DFT results

HSE06 predicts that the aluminum–zinc complex (Al_In–Zn_In) in bixbyite In2O3 in Ia-3 (charge 0, spin 1/2, on the In site with 6 O at a mean 2.18 Å and the In site with 6 O at a mean 2.19 Å, about C1 symmetry, nucleus: In with 6 O at 2.11 to 2.28 Å, 4.69 Å from the atom with the most spin) (remark: a lower, rearranged state exists) has a C_Q(¹¹⁵In) of -162 MHz, an EFG asymmetry parameter η of 0.61, a net unpaired spin inside the atomic Voronoi polyhedron of 0.001 electrons, an atomic s spin population ρ_s (PAW sphere) of -0.001 electrons, a p-orbital spin population in the atom's PAW sphere of 0.001 electrons and an atomic d spin population ρ_d (PAW sphere) of 0.002 electrons. HSE06 gives the indium–nitrogen complex (In_Hf–N_O) in monoclinic HfO2 in P21/c (charge +3, spin 1/2, on the O site with 3 Hf at a mean 2.08 Å, about C1 symmetry, nucleus: In with 6 O at 2.07 to 2.26 Å, part of the defect, 2.93 Å from the atom with the most spin) a C_Q(¹¹⁵In) of 141 MHz, an EFG asymmetry parameter η of 0.39 and a net unpaired spin inside the atomic Voronoi polyhedron of -0.001 electrons.